Calculated properties

According to r2SCAN+rVV10, hexafluoroacetylacetone (enol) adsorbed on hydroxylated monoclinic HfO2(-111), with 2.3 terminal OH and 2.3 bridging OH per nm² (0.76 intact molecules per nm²) (remark: at best metastable, as a reacted form is lower in r2SCAN+rVV10; a bond of the surface opens) has a Q_Bader(adsorbate), net of -0.27 e and an adsorbate-induced shift of the vacuum level of -0.24 eV.

At the transition-state theory on r2SCAN+rVV10 level, the etch step *ReF + *F → ReF2(g) (the Re is an adatom, and takes F from the terrace) on Re(0001) with 1.0 F per nm² on its terrace (1.05 nm² cell) (remark: not checked against measurements; a higher saddle may lie on the way; the products lie above the transition state) shows a log10 of the rate coefficient for barrier crossing in s⁻¹ at 25 °C of 0.8, a log10 of the rate coefficient for barrier crossing in s⁻¹ at 250 °C of 6.1 and a log10 of the rate coefficient for barrier crossing in s⁻¹ at 600 °C of 8.8.

According to r2SCAN+rVV10, a 6-atom Ir cluster on bare rutile TiO2(110) (lowest heaped or upright form) (remark: depends on the slab's thickness) has a shortest Ir-Ir internuclear distance in the cluster of 2.35 Å, a shortest adsorbate–O(surface) distance of 2.04 Å, a cluster net charge from Bader analysis of 0.87 e, a net spin magnetization of the cluster by Hirshfeld partitioning of 4.2 Bohr magnetons and an energy to detach the cluster from the support with its shape held frozen (positive if bound) of 6.92 eV.

According to DFT (r2SCAN), an O atom (neighbours Zn at 1.91 Å (which has 3 O), In at 2.06 Å (4 O), In at 2.29 Å (6 O); 1.98 Å from the defect) with the most spin in its sphere at an O vacancy holding one H (charge 0; as H on metal; the missing O was bonded to 1 In and 2 Zn; nearest metals Zn at 1.8 Å, In at 1.9 Å, Zn at 2.1 Å, Zn at 2.5 Å and Zn at 3.2 Å) in a-InGaZnO4 (low density, 5.24 g/cc) (remark: a learned potential made the glass; this form is never the stable one in HSE06) has a site-projected s spin magnetisation (PAW sphere) of 0.008 electrons and a p-orbital spin population in the atom's PAW sphere of 0.125 electrons.

According to ωB97X-D3(BJ), gaseous ZrFCl3⁺ (doublet, cation of: trichlorofluorozirconium) has a zero-point vibrational energy of 0.155 eV, a harmonic frequency of the softest vibrational mode of 64 cm⁻¹ and a maximum harmonic vibrational wavenumber of 748 cm⁻¹.

According to ωB97M-V//ωB97X-D3(BJ), the gas-phase dissociative ionization e⁻ + S(OH)(OiPr) → S(OiPr) + OH⁺ + 2 e⁻ (remark: not checked against measurements) has a thermochemical onset at 0 K of 16.09 eV.

According to r2SCAN+rVV10, a top Si atom (originally bonded to 3 N and 1 F) carrying 1 CH3 (the surface has 1 F fewer) on β-Si3N4(0001) facet functionalized with F at 6.0/nm² and NH at 6.0/nm² (1.50 nm² surface cell) has an atomic charge of Si from Bader analysis of 3.15 e, a summed ligand Bader charge of -0.72 e, an outward shift of the Si atom of 0.07 Å, a minimum bond length of the Si atom to the surface of 1.71 Å and a number of bonds still linking the Si atom to the surface of 3.

At the ωB97M-V//ωB97X-D3(BJ) level, the gas-phase electron-impact dissociative ionization e + CrOCl2 → CrOCl⁺ + Cl + 2e (remark: not checked against measurements; a ground state's spin is unsure) shows a thermochemical onset at 0 K of 12.83 eV.

At the r2SCAN+rVV10//rev-vdW-DF2 level, CH3CHCH2(ads) → CH3CCH2(ads) + H(ads) on Al-terminated γ-TiAl(110) (remark: the same calculation in rev-vdW-DF2 missed its lab check; the slab's lower magnetic state isn't used) shows an E_TS − E_IS, with the adsorbed reactant as initial state of 0.47 eV and an E_TS − E(gas-phase reactant) of 0.02 eV.

At the optB88-vdW//r2SCAN+rVV10 level, the reaction O-H* + AlMe3 → O-AlMe2* + CH4 (AlMe3 = trimethylaluminium) at a full inhibitor layer of bis(dimethylamino)dimethylsilane (bound by SiMe2(NMe2)2 + H* → SiC4H12N* + C2H7N; 2.1 per nm²), less one molecule per cell, on a-SiO2 with an OH site density of 4.1 sites/nm² (1.45 nm² supercell) (remark: not checked against measurements; one patch of a glass that a learned potential made; the reference layer relaxed to a lower form; the slab has a lower form) shows an apparent activation energy relative to the separated reactants of -0.49 eV, an activation energy from the adsorbed state of 0.68 eV, a change in transition-state energy due to the inhibitor (inhibited − uninhibited, most favorable site on each) of 0.45 eV, a reaction energy to the adsorbed products, relative to the separated reactants of -2.24 eV and a reaction energy from the separated reactants to the separated products of -2.02 eV.

According to DFT (r2SCAN), interstitial F in rutile SnO2 [P42/mnm] (remark: the guest may have taken a host atom's site; this charge state isn't settled) has a Bader charge of the F atom in charge state +2 of -0.78 e.

At the r2SCAN+rVV10 level, a W atom (bonded to 6 C) of intact adsorbed W(CO)6 on uncovered (111) face of copper (areal coverage of 1.14 per square nanometer) (remark: at best metastable, as a reacted form is lower) shows a d_min(W–C) of 2.00 Å, a maximum W–C bond length of 2.21 Å and a Δz above the uppermost heavy atom of the adsorbate-free surface of 2.7 Å.

According to ωB97X-D3(BJ), the gas-phase reaction Ti(N(CH3)2)4 + C6H5OH → Ti(OC6H5)(N(CH3)2)3 + HN(CH3)2 (second reactant: a molecular model of a phenolic hydroxyl; surface modeled: an oxidised carbon mask, or a resist) has a length of the reacting Ti–N bond in the first reactant of 1.90 Å, a Mayer bond order of the first reactant's reacting titanium–nitrogen bond of 0.96, a Hirshfeld charge q_Ti in reactant 1 of 0.51 e, a separation between the H and O atoms of the second reactant's reacting bond of 0.96 Å and a Mayer bond order in reactant 2 of the H–O bond involved in the reaction of 0.96.

According to B2GP-PLYP-D3(BJ)//ωB97X-D3(BJ), the gas-phase dissociation Ni(CO)(N2) → Ni(CO) + N2 (remark: not checked against measurements) has a BDE(0 K) of 1.29 eV.

At the rev-vdW-DF2 level, CH3C(CH)O* → CH3CO* + CH* on Ru(0001) (remark: this method missed its lab check) shows an E_TS − E_IS, with the adsorbed reactant as initial state of 0.44 eV.

At the TASK on r2SCAN geometries level, the 4H polytype of SiC (P6₃mc) with aluminum substituted for 2.08% of its carbon atoms (1.0×10²¹ dopants per cm³) (dopants: neutral and periodic, site: hexagonal, neighbors: 4 Si, lattice: undoped r2SCAN, site symmetry: 3m, SOC: off) (remark: not checked against measurements; another form is close in energy, and other methods may prefer it) shows a net magnetic moment per dopant of 1 Bohr magnetons, a site-projected magnetic moment of Al of 0.15 Bohr magnetons and a magnetic moment on the ligands of Al of 0.20 Bohr magnetons.